DFT results

PET-OMat-S (machine-learned potential) gives ZnAl2Se4 (I-4) (-1% uniaxial strain along [001]) a strain energy of 0.331 meV atom⁻¹ and an applied uniaxial stress (σ > 0 for tension) of -0.417 GPa.
DFT-PBEsol gives Co3Pd (Imm2) (-3.6% (010) biaxial strain) (remark: doubtful) a strain energy of 50.92 meV atom⁻¹.
GFN1-xTB (tight binding) gives a sheet of S2W (uniaxial strain of +1.5% in the sheet plane, transverse to the shortest primitive vector) a strain energy of 3.013 meV atom⁻¹ and a σ_2D (uniaxial, tensile positive) of 2.005 N/m.
MACE-MPA-0 (machine-learned potential) gives CoCu2 (I4/mmm) ((110) plane strained biaxially by +2%, remaining dimensions unchanged) a strain energy of 8.283 meV atom⁻¹ and a mean in-plane stress σ_∥ (positive = tensile) of 5.420 GPa.
DFT-PBE predicts that GeSb2SnTe5 (Cm) (-1% axial strain in the [001] direction) has a strain energy of 0.516 meV atom⁻¹ and an applied uniaxial stress (σ > 0 for tension) of -0.405 GPa.
DFT (LDA) gives Sn2Si6C7Ge (P3m1) (+2.4% biaxial strain in the (0001) plane, other dimensions held) (remark: doubtful) a strain energy of 17.48 meV atom⁻¹.
DFT-PBE predicts that AlGa4InSb6 (Cm) ((001) plane strained biaxially by +3%, remaining dimensions unchanged) has a strain energy of 16.46 meV atom⁻¹ and a mean in-plane stress σ_∥ (positive = tensile) of 2.707 GPa.
SevenNet-0+D3(BJ) (machine-learned potential) gives Al3Ga3N2P4 (Cm) (+1.6% (010) biaxial strain) a strain energy of 3.662 meV atom⁻¹ and a mean in-plane stress σ_∥ (positive = tensile) of 2.124 GPa.
PET-OMat-S (machine-learned potential) predicts that InGaN2 (R3m) (-0.5% uniaxial strain along [0001]) has a strain energy of 0.309 meV atom⁻¹ and an applied uniaxial stress (σ > 0 for tension) of -1.366 GPa.
DFT-PBEsol predicts that BaPbS4Sn2 (C2/m) (+0.5% (010) biaxial strain) has a strain energy of 0.324 meV atom⁻¹ and a mean in-plane stress σ_∥ (positive = tensile) of 0.389 GPa.
DFT-PBEsol gives MoSi4W (P2) (-0.8% (001) biaxial strain) a strain energy of 2.914 meV atom⁻¹ and a mean in-plane stress σ_∥ (positive = tensile) of -4.339 GPa.
DFT (LDA) predicts that cooperite (PtS) ([110], [001] shear strain component = +5.4%) has a strain energy of 4.807 meV atom⁻¹ and a τ of 1.607 GPa.
DFT (r2SCAN) predicts that Ba2ScNbO6 (P4/mmm) (+0.5% uniaxial strain along [110]) has a strain energy of 0.229 meV atom⁻¹ and an applied uniaxial stress (σ > 0 for tension) of 1.276 GPa.
DFT-PBEsol predicts that Ag3KSe2 (C2/m) ((010) plane strained biaxially by +2.4%, remaining dimensions unchanged) has a strain energy of 5.889 meV atom⁻¹ and a mean in-plane stress σ_∥ (positive = tensile) of 1.616 GPa.
PET-OMAD-S (machine-learned potential) gives rock-salt ScN (Fm-3m) (+0.75% shear strain between [001] and [110]) a strain energy of 0.340 meV atom⁻¹ and a τ of 1.269 GPa.
DFT-PBE predicts that CdHg2Te3 (C2) (+3% axial strain in the [100] direction) has a strain energy of 2.166 meV atom⁻¹ and an applied uniaxial stress (σ > 0 for tension) of 0.698 GPa.
r2SCAN+D3(BJ) gives AuCsSe (Cmcm) (+2.4% axial strain in the [100] direction) a strain energy of 2.300 meV atom⁻¹ and an applied uniaxial stress (σ > 0 for tension) of 0.879 GPa.
DFT-PBEsol gives Ag2S (Cmcm) (+2.4% (100) biaxial strain) a strain energy of 0.648 meV atom⁻¹ and a mean in-plane stress σ_∥ (positive = tensile) of 0.275 GPa.
EAM (force field) gives Co2Fe3Ni7 (Pmmm) (-2% (001) biaxial strain) a strain energy of 4.592 meV atom⁻¹ and a mean in-plane stress σ_∥ (positive = tensile) of -3.525 GPa.
DFT (r2SCAN) gives Al2As2GaP (I-4m2) (+1% (001) biaxial strain) a strain energy of 1.700 meV atom⁻¹ and a mean in-plane stress σ_∥ (positive = tensile) of 1.252 GPa.
SevenNet-0 (machine-learned potential) gives N5Ti2Zr3 (C2/m) (-4.5% (100) biaxial strain) a strain energy of 85.24 meV atom⁻¹ and a mean in-plane stress σ_∥ (positive = tensile) of -29.08 GPa.
MS2 predicts that wurtzite AsGa (P6_3mc) (+1.2% axial strain in the [0001] direction) has a strain energy of 1.495 meV atom⁻¹ and an applied uniaxial stress (σ > 0 for tension) of 1.752 GPa.
revTPSS gives Ge4Si3Sn3 (Cm) (+3% (11-20) biaxial strain) a strain energy of 16.71 meV atom⁻¹ and a mean in-plane stress σ_∥ (positive = tensile) of 3.255 GPa.
PBE+U predicts that MgO6Ti2Zn (R3) (+0.5% (0001) biaxial strain) (remark: doubtful: it includes the strain energy of another functional's geometry) has a strain energy of -0.066 meV atom⁻¹.